{"compound": "Mg-substituted wurtzite ZnO (66.7% cation-site substitution)", "system": "(0001) thin film, +2% epitaxial strain, one Mg32Zn16O48 SQS supercell, lowest unconstrained path found for ferroelectric switching of 48 f.u.", "method": "r2SCAN+rVV10", "saddle-point volume per cation site [Å³]": 21.05, "saddle-point c/a ratio": 1.325, "calculated energy band gap (at the transition state) [eV]": 2.9}
{"compound": "loss of one Cl from SiCl3OC(CH3)(CHC(CH3)(O))* to form SiCl2OC(CH3)(CHC(CH3)(O))* and Cl* on mixed Ni/Si-terminated NiSi(111)", "method": "rev-vdW-DF2", "remark": "not checked against measurements; a lower, chelated state may have been missed; the surface itself rearranges", "ΔE of reaction with adsorbates at infinite separation [eV]": -1.63}
{"compound": "bare TiN(100)", "system": "N atom (bonded to N, and to Ti of the surface) of intact adsorbed N2, coverage 0.86 per nm²", "method": "RPBE ΔSCF on r2SCAN+rVV10 geometries", "remark": "its lab check passed, but had no case like this", "N 1s BE (vs. EF, one-point calibration to experiment) [eV]": 399.98, "N 1s core-level shift with respect to the substrate line [eV]": 2.76}
{"compound": "elementary step Al(CH2CHCH2)I2* → AlI2* + CH2CHCH2* on CoAl(110) with mixed Al/Co termination", "method": "harmonic transition-state theory on optB88-vdW//rev-vdW-DF2", "remark": "the same calculation in rev-vdW-DF2 missed its lab check on barriers; an adsorbate has partly split; close to its periodic image, so may depend on the cell's size; only an estimate, as no saddle converged", "log10 k_fwd (s⁻¹) at 200 °C": 7.0, "log10 k_fwd (s⁻¹) at 300 °C": 8.2, "log10 k_fwd (s⁻¹) at 400 °C": 9.0}